DFT results

Sr3Ag8Zn3 in #12 / r2SCAN / plasma frequency ω_p 4.30 eV / Fermi velocity v_F (rms) 6.48 ×10⁵ m/s / bulk resistivity × electron mean free path 18.3 ×10⁻¹⁶ Ω m² / ω_p,min 3.71 eV / ω_p,max 5.11 eV / electrical resistivity times electron mean free path (ρ·λ) for transport along the best axis 13.2 ×10⁻¹⁶ Ω m²
BaCuAs in #187 / r2SCAN+rVV10 / effective mass of electrons 1.80 mₑ